KLaZr2O6 [I-42m], pressure: 3 GPa by PBEsol+D3(BJ) → volume 13.2 Å³/atom
ThCr2Si2-type BaCo2As2, (110)-layered antiferromagnetic order by DFT (LDA) (remark: doubtful: it includes the strain energy of another functional's geometry) → energy relative to the ferromagnetic start -1.76 meV per Co atom
potassium tetrafluorogallate (KGaF4) [I-4m2] by DFT (LDA) → lowest optical phonon at the zone centre (negative if imaginary) -36.45 cm⁻¹
PtPd2NiSi4 [Pm] by DFT (r2SCAN) (remark: doubtful: it includes the strain energy of another functional's geometry) → energy of formation -0.53 eV/atom
Mg2HfZrO6 [P4/mmm] by SevenNet-l3i5+D3(BJ) (machine-learned potential) → energy of formation -2.55 eV/atom
Pb2SSe [R-3m] by PET-OMat-S (machine-learned potential) (remark: without LO-TO splitting) → top optical phonon 182 cm-1
3R-MoS2 [R3m], at 1 GPa by GW (G0W0@PBEsol) → computed smallest direct gap 2.297 eV
NbWS4, atomically thin sheet by DFT-PBE → lattice constant a 3.276 Å, lattice constant b 5.687 Å, mean distance to the nearest neighbour 2.432 Å, height between the outermost atoms 3.142 Å
Ge8SSe4Te3 [Pm] by r²SCAN+rVV10 → energy of formation -0.13 eV/atom
Ta3SbO10 [Pmm2] by MACE-MPA-0 (machine-learned potential) (remark: without LO-TO splitting) → top optical phonon 901 cm-1
Tl3ClBr2 [P-6m2], -1.2% biaxial strain in the (0001) plane by DFT-PBE → mean electron mass 0.29 m_e
InAs [Fm-3m], on the lattice of InSb by DFT-PBE → density of states within about 0.2 eV of the Fermi level 0.750 states/eV per atom, mean Fermi velocity 7.118 10⁵ m/s